First-principles data

Calculations on Mg on Si's site next to interstitial H in 4H-SiC (space group P63mc) (4H polytype, charge -1, Cs symmetry) with HSE06 at r²SCAN's lattice yield a H–C bond length at the defect of 1.087 Å.